DFT results

Crystal & Symmetry & System & Method & Result \\
\hline
ordered Si$_{0.5}$Ge$_{0.5}$ & No. 95 & +2.4% [001] uniaxial strain, lateral dimensions fixed & LDA & calculated min. direct gap 0.439 eV \\
Mg4HfGeO8 & F-43m & - & PBEsol & calculated min. direct gap 3.271 eV \\
InSiS$_3$ & No. 162 & (0001) biaxial strain, ε = +1% & LDA & calculated min. direct gap 1.866 eV \\
Ca$_2$SiF$_8$ & No. 12 & using the Sr$_2$SiF$_8$ cell parameters & HSE06 & calculated min. direct gap 8.841 eV \\
TeSe3O12 & P2 & +4.5% shear strain between [001] and [010] & BLYP & calculated min. direct gap 1.139 eV \\
SrCaAuSb & No. 216 & - & HSE06 & calculated min. direct gap 0.696 eV \\
GeSi$_5$ & No. 44 & - & LAK & calculated min. direct gap 1.645 eV \\
ordered AlSb$_{0.6}$As$_{0.4}$ & No. 8 & (001) biaxial strain, ε = +2.25% & MS2 & calculated min. direct gap 1.701 eV \\
ordered ZnSe$_{0.8}$Te$_{0.2}$ & No. 119 & (100) biaxial strain, ε = -1% & HSEsol & calculated min. direct gap 2.011 eV; elastic strain energy 1.759 meV atom⁻¹; direction-averaged in-plane stress σ$_{ip}$ (positive for tension) -1.216 GPa \\
ordered CdS$_{0.75}$Te$_{0.25}$ & No. 8 & - & vdW-DF-cx & calculated min. direct gap 0.459 eV \\
Hf$_2$N$_2$O & No. 139 & - & rSCAN & calculated min. direct gap 2.690 eV \\
ScInN2 & Pmmn & -1% uniaxial strain along [001] & DD-r2SCANH & calculated min. direct gap 3.260 eV \\
MgZrTeO$_6$ & No. 149 & - & LDA & calculated min. direct gap 2.455 eV \\
Al$_4$NP$_2$As & No. 25 & uniaxially strained by -0.5% along [001] & HSE06 & calculated min. direct gap 1.594 eV \\
In$_7$N$_2$P$_4$As & No. 160 & uniaxially strained by -2.25% along [11-20] & HSE06 & calculated min. direct gap 0.257 eV; elastic strain energy 2.938 meV atom⁻¹; applied uniaxial stress (σ > 0 for tension) -2.009 GPa \\
Ra$_2$MgCaSe$_4$ & No. 10 & using the Ba$_2$MgCaSe$_4$ cell parameters & HSE06 & calculated min. direct gap 2.606 eV \\